{"compound": "a-InGaZnO4 (low density, 5.53 g/cc)", "system": "O atom (bonded to 1 In, 2 Ga and 1 Zn; 2.29 Å from the defect) at interstitial H (charge -1; as a hydroxyl; nearest metals Zn at 2.5 Å, Ga at 2.6 Å, In at 2.7 Å, Zn at 2.8 Å and Ga at 3.0 Å)", "method": "r2SCAN meta-GGA", "remark": "not checked against measurements; a learned potential made the glass; the structure isn't a minimum in HSE06; metals trap two of the electrons, and in HSE06 such forms are almost never as stable as charge +1; includes a lasting rearrangement of the glass; without the cell's charged background, about 0.2 eV higher per unit of positive charge; with the core hole its sign may differ", "initial-state O 1s binding-energy shift (relative to its element's mean in the defect-free film) [eV]": 0.79, "initial-state O 1s binding-energy shift (relative to the same atom without the defect) [eV]": 0.04}